## a-SiC:H (42 at.% H, Si40C44H60), reaction Si-C + H2S → Si-SH + H-C of one molecule with one Si-C bond, a single bond of length 1.9 Å selected for low TS energy, target Si bound to 4 C, departing C bound to 4 Si at 86°, 121° and 122° from the bond
r2SCAN+rVV10 results
remark: not checked against measurements; the glass is a bond-switching model
insertion energy of the intact molecule from the gas phase to a site beside the bond in the empty glass: 0.30 eV

## porous organosilicate glass (SiCOH) with two methyl groups to three Si (modelled as Si27C18O45H54), reaction Si-O + CH3OH → Si-OCH3 + H-O of one molecule with one Si-O bond, at one 1.62 Å bond picked as typical, with the attacked Si bonded to 3 O and 1 C, and the leaving O to 2 Si at an angle of 139° to the bond
r2SCAN+rVV10 results
remark: not checked against measurements; the glass is a bond-switching model
insertion energy of the intact molecule from the gas phase to a site beside the bond in the empty glass: -0.43 eV

## amorphous SiOCN containing 11 atomic percent hydrogen (modeled as Si40O40N18C10H14), reaction Si-O + H2S → Si-SH + H-O of one molecule with one Si-O bond, representative scissile bond of 1.62 Å, attacked Si center bearing 3 O and 1 N, departing O 2-fold coordinated by Si with a bond angle of 120°
rev-vdW-DF2 on r2SCAN+rVV10 geometries results
remark: not checked against measurements; the glass is a bond-switching model
insertion energy of the intact molecule from the gas phase to a site beside the bond in the empty glass: -0.39 eV

## amorphous As2Se3, reaction As-As + H2 → As-H + H-As of one molecule with one As-As bond, at one 2.54 Å bond picked for a low transition state, with the attacked As bonded to 2 Se and 1 As, and the leaving As to 2 Se and 1 As at angles of 84° and 99° to the bond
r2SCAN+rVV10 results
remark: not checked against measurements; a learned potential made the glass
insertion energy of the intact molecule from the gas phase to a site beside the bond in the empty glass: -0.03 eV

## La2Si2O7 in the amorphous state, reaction La-O + CH3OH → La-OCH3 + H-O of one molecule with one La-O bond, one representative site: d(La–O) = 2.64 Å, attacked La neighbors 8 O, leaving O neighbors 1 Si + 3 La, ∠La–O–X = 94°, 98°, 113° from this bond
r2SCAN+rVV10 results
remark: not checked against measurements; a learned potential made the glass; other bonds change too; the search is unsure in glasses with a metal
insertion energy of the intact molecule from the gas phase to a site beside the bond in the empty glass: 0.69 eV

## Y2O3 in the amorphous state, reaction Y-O + H2 → Y-H + H-O of one molecule with one Y-O bond, for one 2.32 Å Y–O bond chosen for its low-energy transition state, attacked Y coordinated by 6 O, leaving O by 3 Y, Y–O–Y angles 96° and 131° to that bond
PBE0-D3(BJ) on r2SCAN+rVV10 geometries results
remark: not checked against measurements; a learned potential made the glass; other bonds change too; the search is unsure in glasses with a metal
insertion energy of the intact molecule from the gas phase to a site beside the bond in the empty glass: 0.08 eV

## HfAl2O5 in the amorphous state, reaction Al-O + H2 → Al-H + H-O of one molecule with one Al-O bond, for one 1.8 Å Al–O bond chosen for its low-energy transition state, attacked Al coordinated by 4 O, leaving O by 3 Al, Al–O–Al angles 120° and 131° to that bond
rev-vdW-DF2 on r2SCAN+rVV10 geometries results
remark: not checked against measurements; a learned potential made the glass; other bonds change too; the search is unsure in glasses with a metal; includes a lasting rearrangement of the glass
insertion energy of the intact molecule from the gas phase to a site beside the bond in the empty glass: 0.70 eV

## amorphous GeSe, reaction Ge-Se + H2O → Ge-OH + H-Se of one molecule with one Ge-Se bond, at one 2.47 Å bond picked as typical, with the attacked Ge bonded to 2 Se and 2 Ge, and the leaving Se to 3 Ge at angles of 111° and 116° to the bond
rev-vdW-DF2 on r2SCAN+rVV10 geometries results
remark: not checked against measurements; a learned potential made the glass
insertion energy of the intact molecule from the gas phase to a site beside the bond in the empty glass: -0.17 eV

## amorphous SiO2 with one OH group per six Si atoms (Si36O75H6 model), reaction Si-O + H2S → Si-SH + H-O of one molecule with one Si-O bond, for one representative 1.59 Å Si–O bond, attacked Si coordinated by 4 O, leaving O by 2 Si, Si–O–Si angle 172°
r2SCAN+rVV10 results
remark: not checked against measurements; the glass is a bond-switching model
insertion energy of the intact molecule from the gas phase to a site beside the bond in the empty glass: 0.24 eV

## Al2SiO5 in the amorphous state, reaction Si-O + H2 → Si-H + H-O of one molecule with one Si-O bond, attack at Si 4-fold coordinated by O, leaving O linked to 1 Si and 1 Al with a 113° bond angle, one 1.61 Å bond chosen for low product energy
rev-vdW-DF2 on r2SCAN+rVV10 geometries results
remark: not checked against measurements; a learned potential made the glass; other bonds change too; the search is unsure in glasses with a metal
insertion energy of the intact molecule from the gas phase to a site beside the bond in the empty glass: -0.16 eV

## ZrO2 in the amorphous state, reaction Zr-O + H2S → Zr-SH + H-O of one molecule with one Zr-O bond, a single bond of length 2.23 Å selected for low TS energy, target Zr bound to 6 O, departing O bound to 4 Zr at 96°, 100° and 121° from the bond
r2SCAN+rVV10 results
remark: not checked against measurements; a learned potential made the glass; other bonds change too; the search is unsure in glasses with a metal
insertion energy of the intact molecule from the gas phase to a site beside the bond in the empty glass: 0.82 eV

## SrTiO3 in the amorphous state, reaction Ti-O + NH3 → Ti-NH2 + H-O of one molecule with one Ti-O bond, one representative 1.78 Å bond forming angles of 99°, 108° and 133° at O, with 4 O ligands on the attacked Ti and 1 Ti and 3 Sr on the leaving O
rev-vdW-DF2 on r2SCAN+rVV10 geometries results
remark: not checked against measurements; a learned potential made the glass; other bonds change too; the search is unsure in glasses with a metal
insertion energy of the intact molecule from the gas phase to a site beside the bond in the empty glass: 0.46 eV

## amorphous MgSiO3, reaction Mg-O + NH3 → Mg-NH2 + H-O of one molecule with one Mg-O bond, at one 1.88 Å bond picked for a low product, with the attacked Mg bonded to 4 O, and the leaving O to 1 Si and 2 Mg at angles of 118° and 119° to the bond
rev-vdW-DF2 on r2SCAN+rVV10 geometries results
remark: not checked against measurements; a learned potential made the glass; other bonds change too; the search is unsure in glasses with a metal
insertion energy of the intact molecule from the gas phase to a site beside the bond in the empty glass: -1.13 eV

## B/P co-doped amorphous silica (3 B and 2 P per 14 Si, Si28B6P4O75 supercell), reaction B-O + H2S → B-SH + H-O of one molecule with one B-O bond, at a representative 1.38 Å B–O bond, attacked B coordinated by 3 O, leaving O by 1 B and 1 P, B–O–P angle 142°
PBE0-D3(BJ) on r2SCAN+rVV10 geometries results
remark: not checked against measurements; the glass is a bond-switching model
insertion energy of the intact molecule from the gas phase to a site beside the bond in the empty glass: -0.14 eV

## Hf2Si2O5N2 in the amorphous state, reaction Hf-O + NH3 → Hf-NH2 + H-O of one molecule with one Hf-O bond, for cleavage of one typical 2.03 Å bond between the attacked Hf center with 5 O and 1 N ligands and a leaving O shared by 1 Si and 2 Hf at 84 and 131 degrees to that bond
rev-vdW-DF2 on r2SCAN+rVV10 geometries results
remark: not checked against measurements; a learned potential made the glass; other bonds change too; the search is unsure in glasses with a metal
insertion energy of the intact molecule from the gas phase to a site beside the bond in the empty glass: 0.29 eV

## amorphous Zr2Al2O7, reaction Zr-O + NH3 → Zr-NH2 + H-O of one molecule with one Zr-O bond, at one 2.03 Å bond picked for a low transition state and for a low product, with the attacked Zr bonded to 7 O, and the leaving O to 1 Al and 2 Zr at angles of 104° and 129° to the bond
PBE0-D3(BJ) on r2SCAN+rVV10 geometries results
remark: not checked against measurements; a learned potential made the glass; other bonds change too; the search is unsure in glasses with a metal
insertion energy of the intact molecule from the gas phase to a site beside the bond in the empty glass: -0.43 eV

## hydrogenated amorphous silicon, with 10% H (modelled as H12Si108), reaction Si-H + HCl → Si-Cl + H2 of one molecule with one Si-H bond, at one 1.49 Å bond picked for a low transition state, with the attacked Si bonded to H at 1.49, Si at 2.40, Si at 2.44 and Si at 2.47 Å, and the leaving H to 1 Si
r2SCAN+rVV10 results
remark: not checked against measurements; a learned potential made the glass; some cells of the glass have a lower form
insertion energy of the intact molecule from the gas phase to a site beside the bond in the empty glass: -0.43 eV

## CH2-bridged OSG (SiCOH) with CH2 at 25% of the bridging sites (modeled as Si32C16O48H32), reaction Si-C + HBr → Si-Br + H-C of one molecule with one Si-C bond, site selected as typical, Si–C distance 1.84 Å, first shell of 3 O and 1 C for the attacked Si, 2 H and 2 Si for the leaving C, Si–C–neighbor angles 110°, 110°, 110°
r2SCAN on r2SCAN+rVV10 geometries results
remark: not checked against measurements; the glass is a bond-switching model
insertion energy of the intact molecule from the gas phase to a site beside the bond in the empty glass: -0.27 eV

## HfO2 in the amorphous state, reaction Hf-O + H2S → Hf-SH + H-O of one molecule with one Hf-O bond, single site chosen for a low-energy TS and product: bond length 2.08 Å, Hf under attack bound to 6 O, departing O bound to 3 Hf with angles of 106° and 147° to that bond
PBE0-D3(BJ) on r2SCAN+rVV10 geometries results
remark: not checked against measurements; a learned potential made the glass; other bonds change too; the search is unsure in glasses with a metal
insertion energy of the intact molecule from the gas phase to a site beside the bond in the empty glass: 0.16 eV

## amorphous GeS2, reaction S-S + H2O → S-OH + H-S of one molecule with one S-S bond, at one 2.05 Å bond picked as typical, with the attacked S bonded to 1 S and 1 Ge, and the leaving S to 1 S and 1 Ge at an angle of 101° to the bond
PBE0-D3(BJ) on r2SCAN+rVV10 geometries results
remark: not checked against measurements; a learned potential made the glass
insertion energy of the intact molecule from the gas phase to a site beside the bond in the empty glass: -0.31 eV

## InGaZnO4 in the amorphous state, reaction Zn-O + H2 → Zn-H + H-O of one molecule with one Zn-O bond, at one 1.99 Å bond picked for a low product, with the attacked Zn bonded to 4 O, and the leaving O to 1 Ga, 1 Zn and 1 In at angles of 100° and 116° to the bond
r2SCAN+rVV10 results
remark: not checked against measurements; a learned potential made the glass; other bonds change too; the search is unsure in glasses with a metal; includes a lasting rearrangement of the glass
insertion energy of the intact molecule from the gas phase to a site beside the bond in the empty glass: 0.79 eV

## GeSe2 in the amorphous state, reaction Ge-Se + HBr → Ge-Br + H-Se of one molecule with one Ge-Se bond, at one 2.51 Å bond picked as typical, with the attacked Ge bonded to 3 Se and 1 Ge, and the leaving Se to 3 Ge at angles of 105° and 111° to the bond
r2SCAN+rVV10 results
remark: not checked against measurements; a learned potential made the glass
insertion energy of the intact molecule from the gas phase to a site beside the bond in the empty glass: -0.50 eV

## phosphosilicate glass with one P to eight Si (modelled as Si32P4O74), reaction P-O + CH3OH → P-OCH3 + H-O of one molecule with one P-O bond, at one 1.56 Å bond picked as typical, with the attacked P bonded to 4 O, and the leaving O to 1 P and 1 Si at an angle of 144° to the bond
r2SCAN on r2SCAN+rVV10 geometries results
remark: not checked against measurements; the glass is a bond-switching model
insertion energy of the intact molecule from the gas phase to a site beside the bond in the empty glass: -0.32 eV

## Al3O3N in the amorphous state, reaction Al-N + H2 → Al-H + H-N of one molecule with one Al-N bond, for a single site chosen for its low-energy transition state, bond length 1.92 Å, the Al under attack bound to 1 O and 3 N and the departing N to 4 Al, Al–N–Al angles to the bond 101°, 106° and 133°
rev-vdW-DF2 on r2SCAN+rVV10 geometries results
remark: not checked against measurements; a learned potential made the glass; the search is unsure in glasses with a metal
insertion energy of the intact molecule from the gas phase to a site beside the bond in the empty glass: 0.73 eV